Computed values

rev-vdW-DF2 gives the bond-breaking step CH₂NC* → CH₂* + CN* on C54-TiSi₂(131) (a < b < c) terminated in Si/Ti a N-C distance in the transition state (breaking bond) of 2.00 Å, a magnitude of the transition state's imaginary frequency (rigid slab) of 409 cm-1, a net Bader charge on the adsorbate in the transition state of -2.09 e and a zero-point correction to the forward barrier of -0.09 eV.